Within DFT (PBEsol), the (110) orthorhombic ordered Cd₀.₇₅Hg₀.₂₅Se surface (space group Pmc2₁, no. 26) (11.3 Å thick) is found to have a conduction band minimum below the vacuum level of 4.56 eV.

A neutral Cu vacancy in V3Cu (space group Pm-3n) (32-atom cell, V-rich) was studied in DFT (PBEsol), where its ΔEf equals 2.88 eV.

Within DFT (PBEsol), W3SeO12 (space group R-3) (remark: doubtful) is found to have a conduction-band effective mass of 0.84 m₀.

tetragonal PtCuCaGe₂ (space group I4̄m2, no. 119) was studied in PET-OMAD-S (machine-learned potential) (remark: without LO-TO splitting), where its ω_max(Γ) equals 242 cm-1.

A neutral Pb vacancy in PbCdSn2Te4 (space group P2/m) (32-atom cell) was studied in DFT (r2SCAN), where its mean outward displacement of first-shell atoms from the defect site equals -0.013 Å and its largest host-atom relaxation distance equals 0.172 Å.

Measurements on undoped InAgS2 (chalcopyrite, I-42d) find a band gap of 1.9 eV (298 K, low-temperature form). Within HLE16, Ta_Ag in tetragonal InAgS₂ (1 out of 10) (remark: doubtful: the moment doesn't fit the electron count, so bands are partly filled on this k-mesh) is found to have a theoretical widest band gap in the vicinity of the Fermi level of 0.917 eV and a theoretical HOMO-LUMO energy gap ΔEHL of 0.000 eV.

Within N12, Rh_Sr in tetragonal TiSrO₃ (space group I4/mcm, no. 140) (1 out of 8) (remark: doubtful: it includes the strain energy of another functional's geometry) is found to have a ΔE_sub of 8.97 eV.

the (110) orthorhombic AuScBaTe₃ surface (space group Cmcm, no. 63) (8.3 Å thick) was studied in DFT (r2SCAN), where its valence band maximum below the vacuum level equals 4.44 eV.

Within hybrid DFT (HSE06), neutral V_O (site 3 of 6) in triclinic NiNa₄TeO₆ (space group P1̄, no. 2) (supercell of 48 atoms) is found to have a theoretical widest band gap in the vicinity of the Fermi level of 3.168 eV, a theoretical HOMO-LUMO energy gap ΔEHL of 3.168 eV, a net spin magnetisation per cell of 8 μB and a largest atomic spin magnetic moment of 1.736 μB.

Within DFT (r2SCAN), the (110) tetragonal Al₂RhTa surface (space group P4/mmm, no. 123) (4.1 Å thick) is found to have a work function of 4.33 eV.

Within DFT (r2SCAN), the (001) orthorhombic VTiGe surface (space group Pnma, no. 62) (16.0 Å thick) is found to have a surface energy of 2.48 J m-2.

Within DFT (r2SCAN), tetragonal Th₂NBiO (space group I4̄m2, no. 119) is found to have a theoretical minimum direct band gap of 0.716 eV.

Within HSE12s, the (11-20) surface of ZrNbCAs (space group P-3m1) (5.0 Å film) (remark: doubtful: it includes the strain energy of another functional's geometry) is found to have a surface energy of 2.38 J m-2.

Na_Fe in L12 Fe₃Ge (1 out of 24) was studied in PBEsol+DMFT, where its max. long-lived d moment (PM state) equals 1.937 μB and its largest instantaneous d-shell magnetic moment equals 2.400 μB.

rhombohedral YNa₃Cl₆ (space group R3̄, no. 148) was studied in PET-MAD-S 1.6+D3(BJ) (machine-learned potential), where its incompressibility equals 24 GPa.

Within DFT (PBEsol), the (100) tetragonal AgCeAs₂ surface (space group P4/nmm, no. 129) (6.1 Å thick) is found to have a surface energy of 1.34 J m-2.